Simulation summary

At the ωB97M-V//ωB97X-D3(BJ) level, the bimolecular oxidative-addition reaction between Ru(CO)4(g) and NH3(g) producing RuH(NH2)(CO)4(g) (remark: this method missed its lab check on activation energies) shows a 298 K activation enthalpy for the singlet channel measured from the separated-reactant asymptote of 72.9 kJ mol⁻¹.
At the r2SCAN-D4//ωB97X-D3(BJ) level, the gas-phase reaction Si(CH3)2(N(CH3)2)2 + Si(NH2)(OSiH3)3 → Si(CH3)2(N(CH3)2)(NHSi(OSiH3)3) + HN(CH3)2 (second reactant: a molecular model of an amino group on oxide; surface modeled: silicon oxynitride) (remark: not checked against measurements) shows a 298 K activation enthalpy for the singlet channel measured from the separated-reactant asymptote of 99.3 kJ mol⁻¹.
According to rev-vdW-DF2//PBE0-D3(BJ), the gas-phase reaction Zn(iPr-amd)(C2H5) → ZnH(iPr-amd) + C2H4 (iPr-amd: N,N'-diisopropylacetamidinate) (remark: the same calculation in ωB97M-V missed its lab check on main-group barriers) has an Eyring activation enthalpy at 298 K (single step) of 173.7 kJ mol⁻¹.
At the optB88-vdW//PBE0-D3(BJ) level, the gas-phase reaction SiCl(CH3)3 → Si(CH2)(CH3)2 + HCl (remark: the same calculation in ωB97M-V missed its lab check on main-group barriers; the saddle lies below the separated products) shows an Eyring activation enthalpy at 298 K (single step) of 278.1 kJ mol⁻¹.
At the ωB97M-V//PBE0-D3(BJ) level, the gas-phase reaction SbH2(OSiMe3) → SbH + SiMe3(OH) (remark: not checked against measurements; the products need a change of spin) shows a one-step enthalpy of the transition state relative to the reactants at 298 K of 205.5 kJ mol⁻¹, a ΔG‡ (298 K, 1 bar), one step of 206 kJ mol⁻¹, a ΔG‡ (500 K, 1 bar), one step of 206 kJ mol⁻¹ and a ΔG‡ (700 K, 1 bar), one step of 206 kJ mol⁻¹.
According to r2SCAN-D4//PBE0-D3(BJ), the gas-phase reaction Cu(NMe2) → CuH + MeN=CH2 (remark: not checked against measurements) has a one-step enthalpy of the transition state relative to the reactants at 298 K of 139.1 kJ mol⁻¹.
According to PBE0-D3(BJ)//ωB97X-D3(BJ), the gas-phase protolysis Ni(CH2CHCH2)Cp + CH3OH → Ni(CH2CHCH2)(CH3O) + CpH (remark: the same calculation in ωB97M-V missed its lab check on activation energies; the saddle lies below the separated products) has a 298 K activation enthalpy for the singlet channel measured from the separated-reactant asymptote of 74.1 kJ mol⁻¹.
At the r2SCAN-D4//PBE0-D3(BJ) level, the gas-phase reaction SiH3(NEt2) + NH3 → SiH2(NH2)(NEt2) + H2 (remark: not checked against measurements; the barrier from the reactants' complex may be much higher) shows a one-step enthalpic barrier at 298 K, measured from the isolated reactants of 125.8 kJ mol⁻¹.